Computed values

Q: What does r²SCAN give for VFe2Pd (P4/mmm)?
A: The spectral reflectance R(λ) at 450 nm is 68 %, the spectral reflectance R(λ) at 550 nm is 61 %, the spectral reflectance R(λ) at 633 nm is 60 % and the spectral reflectance R(λ) at 650 nm is 60 %.

Q: What does r²SCAN+U+rVV10 give for HgMn5Cl12 (C2/m)?
A: The shortest Mn–Cl bond length is 2.54 Å and the shortest Hg–Cl bond length is 2.67 Å.